{"formula": "NiPt₂ZrGe₄", "sg": "Pm", "case": "+1% uniaxial strain along [010]", "xc": "GGA-PBEsol", "density of states within about 0.2 eV of the Fermi level [states/eV per atom]": 0.511, "energy relative to the unstrained cell [meV/atom]": 0.509, "uniaxial stress, positive in tension [GPa]": 0.899}
{"formula": "delta′-NbN", "xc": "r2SCAN meta-GGA", "density of states within about 0.2 eV of the Fermi level [states/eV per atom]": 0.177, "mean Fermi velocity [10⁵ m/s]": 4.522}
{"formula": "NiTi₃Si₄", "sg": "Pm", "xc": "PW91", "density of states within about 0.2 eV of the Fermi level [states/eV per atom]": 0.488}
{"formula": "Cu₂NiCo₃", "sg": "Cm", "case": "+2% uniaxial strain along [010]", "xc": "RPBE", "density of states within about 0.2 eV of the Fermi level [states/eV per atom]": 0.966, "spin polarisation near the Fermi level [%]": -65.85, "largest spin moment on one atom [μB]": 1.696}
{"formula": "AgIn", "sg": "P3m1", "xc": "GGA-PBEsol", "remark": "doubtful", "density of states within about 0.2 eV of the Fermi level [states/eV per atom]": 0.309}
{"formula": "Fe₂CaBaO₆", "sg": "P4/mmm", "case": "no spin", "xc": "GGA-PBEsol", "density of states within about 0.2 eV of the Fermi level [states/eV per atom]": 1.431, "energy relative to the ferromagnetic start [meV per Fe atom]": 866.8}
{"formula": "TiNbS₄", "case": "2D form", "xc": "r2SCAN meta-GGA", "density of states within about 0.2 eV of the Fermi level [states/eV per atom]": 0.200, "spin polarisation near the Fermi level [%]": 94.24, "largest spin moment on one atom [μB]": 0.350}
{"formula": "Zn3Pt3Si2", "sg": "Pmmm", "case": "at 8 GPa", "xc": "GGA-PBEsol", "remark": "doubtful: the k-mesh, or the interpolation on it, may be too coarse", "density of states within about 0.2 eV of the Fermi level [states/eV per atom]": 0.275}